Simulation summary

* Ir4CoAl5 (P4/mmm), (101) surface, 11.6 Å film: DFT-PBEsol surface energy 3.07 J/m2
* calcium ruthenium cobalt silicide (CaRuCoSi2) (I-4m2), (100) surface, 10.0-Å-thick slab: DFT (r2SCAN) surface energy 2.03 J/m2
* Pd-Au-Zn compound Pd2AuZn6 (P-62m), (10-10) surface, 6.4-Å-thick slab: TM (remark: doubtful: it includes the strain energy of another functional's geometry) surface energy 1.60 J/m2
* Ti-Mo compound TiMo (Pmmn), (010) surface, 7.9-Å-thick slab: r2SCAN+rVV10 surface energy 2.92 J/m2
* Ti-V-Ru compound TiV2Ru (F-43m), (110) surface, 10.6-Å-thick slab: DFT (LDA) (remark: doubtful: it includes the strain energy of another functional's geometry) surface energy 2.94 J/m2
* ordered InP0.5Sb0.5 (P-3m1), (10-10) surface, 3.4-Å-thick slab: PBEsol+D3(BJ) (remark: doubtful: it includes the strain energy of another functional's geometry) surface energy 0.85 J/m2
* Ti2AlN MAX phase, (10-10) surface, 7.7-Å-thick slab: DFT-PBEsol surface energy 2.77 J/m2
* Ir-Rh-Pd compound IrRhPd (P-3m1), (10-10) surface, 7.0-Å-thick slab: DFT (r2SCAN) surface energy 2.41 J/m2
* ordered TiW0.5Mo0.5C2 (R3m), (11-20) surface, 6.1-Å-thick slab: DFT (LDA) (remark: doubtful: it includes the strain energy of another functional's geometry) surface energy 3.41 J/m2
* Bi2OSF2 (Pmc2_1), (110) surface, 3.4-Å-thick slab: DFT (LDA) (remark: doubtful: it includes the strain energy of another functional's geometry) surface energy 0.51 J/m2
* Nb-V-Al compound Nb2V3Al (P6_3/mmc), (10-10) surface, 12.7-Å-thick slab: DFT-PBEsol surface energy 2.70 J/m2
* Ca-Zn compound Ca3Zn (Pnma), (100) surface, 3.9-Å-thick slab: DFT (r2SCAN) surface energy 0.59 J/m2